We ran r²SCAN on Mg5AuIn4 (P4/mmm) and found that its spectral position of the reflectivity minimum is 480 nm and its reflectance at the dip is 77 %.
We ran r²SCAN+rVV10 on rhombohedral Nb2PTe2 (R-3m, No. 166) and found that its spectral position of the reflectivity minimum is 700 nm and its reflectance at the dip is 40 %.
When orthorhombic Y3ZrN4 (Cmmm, No. 65) is calculated with r²SCAN, the spectral position of the reflectivity minimum is 650 nm and the reflectance at the dip is 1 %.
We ran r²SCAN on orthorhombic Mg3Ni (Pnma, No. 62) and found that its spectral position of the reflectivity minimum is 650 nm and its reflectance at the dip is 69 %.
When orthorhombic Sc2Ir5Sn (Pbam, No. 55) is calculated with r²SCAN, the spectral position of the reflectivity minimum is 700 nm and the reflectance at the dip is 51 %.
We ran r²SCAN on NbPdAu (Pnma) and found that its spectral position of the reflectivity minimum is 410 nm and its reflectance at the dip is 46 %.
When tetragonal La2Zn (I4/mmm, No. 139) is calculated with r²SCAN, the spectral position of the reflectivity minimum is 670 nm and the reflectance at the dip is 60 %.
When bcc lanthanum is calculated with r²SCAN, the spectral position of the reflectivity minimum is 690 nm and the reflectance at the dip is 65 %.